formula & space group & theory & volumetric cohesive energy E_coh/V from auxiliary-field QMC [eV/Å³] \\
\hline
tetragonal Li2B3O4N & I-4m2, No. 119 & derived from r2SCAN and from AFQMC on cohesion (with the RPA's size correction) & 0.871 \\
BeCN2 & P21/c & derived from r2SCAN and from AFQMC on cohesion (with the RPA's size correction) & 0.764 \\
orthorhombic LiSi2N3 & Cmc2_1, No. 36 & derived from r2SCAN and from AFQMC on cohesion (with the RPA's size correction) & 0.580 \\
orthorhombic B2O3 (boron trioxide) & Cmc2_1, No. 36 & derived from r2SCAN and from AFQMC on cohesion (with the RPA's size correction) & 0.891 \\
hexagonal BeWN2 & P6_3mc, No. 186 & derived from r2SCAN and from AFQMC on cohesion (with the RPA's size correction) & 0.723 \\